{"compound": "BiLi₅S₄", "space_group": "R3̄m, #166", "method": "PBEsol, harmonic", "lowest Γ-point optical phonon frequency (PBEsol, negative if imaginary) [cm^-1]": 20, "GGA-PBEsol frequency of the top Gamma-point phonon excluding the LO shift [cm^-1]": 450, "lowest phonon frequency at cell-doubling q-points (PBEsol, negative if imaginary) [cm^-1]": 12, "largest imaginary phonon frequency from PBEsol (shown as negative, 0 if none) [cm^-1]": 0, "highest phonon frequency calculated with PBEsol [cm^-1]": 499, "mean vibrational frequency calculated with the PBEsol functional [cm^-1]": 259}
{"compound": "Mo₃KTe₃", "space_group": "P6₃/m, #176", "method": "PBEsol, harmonic", "lowest Γ-point optical phonon frequency (PBEsol, negative if imaginary) [cm^-1]": 35, "GGA-PBEsol frequency of the top Gamma-point phonon excluding the LO shift [cm^-1]": 272, "lowest phonon frequency at cell-doubling q-points (PBEsol, negative if imaginary) [cm^-1]": 19, "largest imaginary phonon frequency from PBEsol (shown as negative, 0 if none) [cm^-1]": 0, "highest phonon frequency calculated with PBEsol [cm^-1]": 282, "mean vibrational frequency calculated with the PBEsol functional [cm^-1]": 149}
{"compound": "WSrKRbO₅", "space_group": "P4/nmm, #129", "method": "PBEsol, harmonic", "lowest Γ-point optical phonon frequency (PBEsol, negative if imaginary) [cm^-1]": 51, "GGA-PBEsol frequency of the top Gamma-point phonon excluding the LO shift [cm^-1]": 857, "lowest phonon frequency at cell-doubling q-points (PBEsol, negative if imaginary) [cm^-1]": -39, "largest imaginary phonon frequency from PBEsol (shown as negative, 0 if none) [cm^-1]": -39, "highest phonon frequency calculated with PBEsol [cm^-1]": 874}
{"compound": "Be2BPN4", "space_group": "I-4", "method": "PBEsol, harmonic", "lowest Γ-point optical phonon frequency (PBEsol, negative if imaginary) [cm^-1]": 517, "GGA-PBEsol frequency of the top Gamma-point phonon excluding the LO shift [cm^-1]": 948, "lowest phonon frequency at cell-doubling q-points (PBEsol, negative if imaginary) [cm^-1]": 297, "largest imaginary phonon frequency from PBEsol (shown as negative, 0 if none) [cm^-1]": 0, "highest phonon frequency calculated with PBEsol [cm^-1]": 1138, "mean vibrational frequency calculated with the PBEsol functional [cm^-1]": 694}
{"compound": "Th₂PbO₄F₂", "space_group": "P3̄m1, #164", "method": "PBEsol, harmonic", "lowest Γ-point optical phonon frequency (PBEsol, negative if imaginary) [cm^-1]": 38, "GGA-PBEsol frequency of the top Gamma-point phonon excluding the LO shift [cm^-1]": 566, "lowest phonon frequency at cell-doubling q-points (PBEsol, negative if imaginary) [cm^-1]": 16, "largest imaginary phonon frequency from PBEsol (shown as negative, 0 if none) [cm^-1]": 0, "highest phonon frequency calculated with PBEsol [cm^-1]": 577, "mean vibrational frequency calculated with the PBEsol functional [cm^-1]": 255}
{"compound": "Cu3Mg4ZrO12", "space_group": "Im-3", "method": "PBEsol, harmonic", "lowest Γ-point optical phonon frequency (PBEsol, negative if imaginary) [cm^-1]": -246, "GGA-PBEsol frequency of the top Gamma-point phonon excluding the LO shift [cm^-1]": 632, "lowest phonon frequency at cell-doubling q-points (PBEsol, negative if imaginary) [cm^-1]": -239, "largest imaginary phonon frequency from PBEsol (shown as negative, 0 if none) [cm^-1]": -246, "highest phonon frequency calculated with PBEsol [cm^-1]": 640}
{"compound": "cesium pentafluoroaluminate", "space_group": "P4/mmm, #123", "method": "PBEsol, harmonic", "lowest Γ-point optical phonon frequency (PBEsol, negative if imaginary) [cm^-1]": 53, "GGA-PBEsol frequency of the top Gamma-point phonon excluding the LO shift [cm^-1]": 608, "lowest phonon frequency at cell-doubling q-points (PBEsol, negative if imaginary) [cm^-1]": 13, "largest imaginary phonon frequency from PBEsol (shown as negative, 0 if none) [cm^-1]": 0, "highest phonon frequency calculated with PBEsol [cm^-1]": 658, "mean vibrational frequency calculated with the PBEsol functional [cm^-1]": 245}
{"compound": "AlTiZr", "space_group": "P6₃/mmc, #194", "method": "PBEsol, harmonic", "lowest Γ-point optical phonon frequency (PBEsol, negative if imaginary) [cm^-1]": 127, "GGA-PBEsol frequency of the top Gamma-point phonon excluding the LO shift [cm^-1]": 332, "lowest phonon frequency at cell-doubling q-points (PBEsol, negative if imaginary) [cm^-1]": 70, "largest imaginary phonon frequency from PBEsol (shown as negative, 0 if none) [cm^-1]": 0, "highest phonon frequency calculated with PBEsol [cm^-1]": 340, "mean vibrational frequency calculated with the PBEsol functional [cm^-1]": 204}
{"compound": "Sn₃RhRb", "space_group": "P6₃/mmc, #194", "method": "PBEsol, harmonic", "lowest Γ-point optical phonon frequency (PBEsol, negative if imaginary) [cm^-1]": 61, "GGA-PBEsol frequency of the top Gamma-point phonon excluding the LO shift [cm^-1]": 219, "lowest phonon frequency at cell-doubling q-points (PBEsol, negative if imaginary) [cm^-1]": 17, "largest imaginary phonon frequency from PBEsol (shown as negative, 0 if none) [cm^-1]": 0, "highest phonon frequency calculated with PBEsol [cm^-1]": 220, "mean vibrational frequency calculated with the PBEsol functional [cm^-1]": 112}
{"compound": "Ra2BaAg3P3", "space_group": "P-62m", "system": "element: Ba", "method": "PBEsol, harmonic", "lowest Γ-point optical phonon frequency (PBEsol, negative if imaginary) [cm^-1]": 62, "GGA-PBEsol frequency of the top Gamma-point phonon excluding the LO shift [cm^-1]": 291, "lowest phonon frequency at cell-doubling q-points (PBEsol, negative if imaginary) [cm^-1]": 43, "largest imaginary phonon frequency from PBEsol (shown as negative, 0 if none) [cm^-1]": 0, "highest phonon frequency calculated with PBEsol [cm^-1]": 291, "mean vibrational frequency calculated with the PBEsol functional [cm^-1]": 125}
{"compound": "SrBa₂TeO₆", "space_group": "R3̄, #148", "method": "PBEsol, harmonic", "lowest Γ-point optical phonon frequency (PBEsol, negative if imaginary) [cm^-1]": 38, "GGA-PBEsol frequency of the top Gamma-point phonon excluding the LO shift [cm^-1]": 704, "lowest phonon frequency at cell-doubling q-points (PBEsol, negative if imaginary) [cm^-1]": 45, "largest imaginary phonon frequency from PBEsol (shown as negative, 0 if none) [cm^-1]": 0, "highest phonon frequency calculated with PBEsol [cm^-1]": 705, "mean vibrational frequency calculated with the PBEsol functional [cm^-1]": 287}
{"compound": "Ni₃SrP₃", "space_group": "Pm3̄n, #223", "system": "element: Sr", "method": "PBEsol, harmonic", "lowest Γ-point optical phonon frequency (PBEsol, negative if imaginary) [cm^-1]": -188, "GGA-PBEsol frequency of the top Gamma-point phonon excluding the LO shift [cm^-1]": 446, "lowest phonon frequency at cell-doubling q-points (PBEsol, negative if imaginary) [cm^-1]": -127, "largest imaginary phonon frequency from PBEsol (shown as negative, 0 if none) [cm^-1]": -188, "highest phonon frequency calculated with PBEsol [cm^-1]": 448}
{"compound": "HgLuKF₆", "space_group": "P6̄, #174", "method": "PBEsol, harmonic", "lowest Γ-point optical phonon frequency (PBEsol, negative if imaginary) [cm^-1]": 64, "GGA-PBEsol frequency of the top Gamma-point phonon excluding the LO shift [cm^-1]": 445, "lowest phonon frequency at cell-doubling q-points (PBEsol, negative if imaginary) [cm^-1]": 40, "largest imaginary phonon frequency from PBEsol (shown as negative, 0 if none) [cm^-1]": 0, "highest phonon frequency calculated with PBEsol [cm^-1]": 452, "mean vibrational frequency calculated with the PBEsol functional [cm^-1]": 218}
{"compound": "NiZrTbSb₄", "space_group": "Pmm2, #25", "system": "element: Ni", "method": "PBEsol, harmonic", "lowest Γ-point optical phonon frequency (PBEsol, negative if imaginary) [cm^-1]": 61, "GGA-PBEsol frequency of the top Gamma-point phonon excluding the LO shift [cm^-1]": 271, "lowest phonon frequency at cell-doubling q-points (PBEsol, negative if imaginary) [cm^-1]": 36, "largest imaginary phonon frequency from PBEsol (shown as negative, 0 if none) [cm^-1]": 0, "highest phonon frequency calculated with PBEsol [cm^-1]": 271, "mean vibrational frequency calculated with the PBEsol functional [cm^-1]": 129}
{"compound": "MgNiF6", "space_group": "R-3", "method": "PBEsol, harmonic", "lowest Γ-point optical phonon frequency (PBEsol, negative if imaginary) [cm^-1]": 138, "GGA-PBEsol frequency of the top Gamma-point phonon excluding the LO shift [cm^-1]": 626, "lowest phonon frequency at cell-doubling q-points (PBEsol, negative if imaginary) [cm^-1]": 82, "largest imaginary phonon frequency from PBEsol (shown as negative, 0 if none) [cm^-1]": 0, "highest phonon frequency calculated with PBEsol [cm^-1]": 686, "mean vibrational frequency calculated with the PBEsol functional [cm^-1]": 331}
{"compound": "cesium tetrabromoaluminate", "space_group": "Pnma, #62", "method": "PBEsol, harmonic", "lowest Γ-point optical phonon frequency (PBEsol, negative if imaginary) [cm^-1]": -20, "GGA-PBEsol frequency of the top Gamma-point phonon excluding the LO shift [cm^-1]": 428, "lowest phonon frequency at cell-doubling q-points (PBEsol, negative if imaginary) [cm^-1]": -17, "largest imaginary phonon frequency from PBEsol (shown as negative, 0 if none) [cm^-1]": -20, "highest phonon frequency calculated with PBEsol [cm^-1]": 434}
{"compound": "LuAcWO6", "space_group": "P6322", "method": "PBEsol, harmonic", "lowest Γ-point optical phonon frequency (PBEsol, negative if imaginary) [cm^-1]": 57, "GGA-PBEsol frequency of the top Gamma-point phonon excluding the LO shift [cm^-1]": 775, "lowest phonon frequency at cell-doubling q-points (PBEsol, negative if imaginary) [cm^-1]": 13, "largest imaginary phonon frequency from PBEsol (shown as negative, 0 if none) [cm^-1]": 0, "highest phonon frequency calculated with PBEsol [cm^-1]": 775, "mean vibrational frequency calculated with the PBEsol functional [cm^-1]": 328}
{"compound": "ThCs₂F₆", "space_group": "P3̄m1, #164", "method": "PBEsol, harmonic", "lowest Γ-point optical phonon frequency (PBEsol, negative if imaginary) [cm^-1]": -41, "GGA-PBEsol frequency of the top Gamma-point phonon excluding the LO shift [cm^-1]": 513, "lowest phonon frequency at cell-doubling q-points (PBEsol, negative if imaginary) [cm^-1]": 11, "largest imaginary phonon frequency from PBEsol (shown as negative, 0 if none) [cm^-1]": -41, "highest phonon frequency calculated with PBEsol [cm^-1]": 514}
{"compound": "CdCsSb", "space_group": "P6̄m2, #187", "system": "element: Cs", "method": "PBEsol, harmonic", "lowest Γ-point optical phonon frequency (PBEsol, negative if imaginary) [cm^-1]": 48, "GGA-PBEsol frequency of the top Gamma-point phonon excluding the LO shift [cm^-1]": 161, "lowest phonon frequency at cell-doubling q-points (PBEsol, negative if imaginary) [cm^-1]": 30, "largest imaginary phonon frequency from PBEsol (shown as negative, 0 if none) [cm^-1]": 0, "highest phonon frequency calculated with PBEsol [cm^-1]": 170, "mean vibrational frequency calculated with the PBEsol functional [cm^-1]": 78}
{"compound": "TiMgLi₂O₄", "space_group": "P4/nmm, #129", "method": "PBEsol, harmonic", "lowest Γ-point optical phonon frequency (PBEsol, negative if imaginary) [cm^-1]": -68, "GGA-PBEsol frequency of the top Gamma-point phonon excluding the LO shift [cm^-1]": 780, "lowest phonon frequency at cell-doubling q-points (PBEsol, negative if imaginary) [cm^-1]": -69, "largest imaginary phonon frequency from PBEsol (shown as negative, 0 if none) [cm^-1]": -69, "highest phonon frequency calculated with PBEsol [cm^-1]": 861}
{"compound": "ThScS₃", "space_group": "Cmcm, #63", "method": "PBEsol, harmonic", "lowest Γ-point optical phonon frequency (PBEsol, negative if imaginary) [cm^-1]": 76, "GGA-PBEsol frequency of the top Gamma-point phonon excluding the LO shift [cm^-1]": 372, "lowest phonon frequency at cell-doubling q-points (PBEsol, negative if imaginary) [cm^-1]": 29, "largest imaginary phonon frequency from PBEsol (shown as negative, 0 if none) [cm^-1]": 0, "highest phonon frequency calculated with PBEsol [cm^-1]": 374, "mean vibrational frequency calculated with the PBEsol functional [cm^-1]": 205}
{"compound": "Rb2Tl8S5", "space_group": "I422", "method": "PBEsol, harmonic", "lowest Γ-point optical phonon frequency (PBEsol, negative if imaginary) [cm^-1]": 20, "GGA-PBEsol frequency of the top Gamma-point phonon excluding the LO shift [cm^-1]": 181, "lowest phonon frequency at cell-doubling q-points (PBEsol, negative if imaginary) [cm^-1]": -20, "highest phonon frequency calculated with PBEsol [cm^-1]": 219}
{"compound": "MoCuCsSe₄", "space_group": "I4̄, #82", "system": "element: Cs", "method": "PBEsol, harmonic", "lowest Γ-point optical phonon frequency (PBEsol, negative if imaginary) [cm^-1]": 46, "GGA-PBEsol frequency of the top Gamma-point phonon excluding the LO shift [cm^-1]": 344, "lowest phonon frequency at cell-doubling q-points (PBEsol, negative if imaginary) [cm^-1]": 27, "largest imaginary phonon frequency from PBEsol (shown as negative, 0 if none) [cm^-1]": 0, "highest phonon frequency calculated with PBEsol [cm^-1]": 353, "mean vibrational frequency calculated with the PBEsol functional [cm^-1]": 142}
{"compound": "Li₃Si", "space_group": "P6₃/mmc, #194", "method": "PBEsol, harmonic", "lowest Γ-point optical phonon frequency (PBEsol, negative if imaginary) [cm^-1]": 84, "GGA-PBEsol frequency of the top Gamma-point phonon excluding the LO shift [cm^-1]": 439, "lowest phonon frequency at cell-doubling q-points (PBEsol, negative if imaginary) [cm^-1]": -112, "largest imaginary phonon frequency from PBEsol (shown as negative, 0 if none) [cm^-1]": -112, "highest phonon frequency calculated with PBEsol [cm^-1]": 456}